Calculated properties

Calculations on Ni$_{4}$TaV$_{3}$ (Pmm2, no. 25) with DFT-PBEsol yield a calculated band gap of 0.00 eV.
Calculations on Au5Sn (R32) with mBEEF (remark: doubtful: the k-mesh, or the interpolation on it, may be too coarse) yield a density of states within about 0.2 eV of the Fermi level of 0.269 states/eV per atom.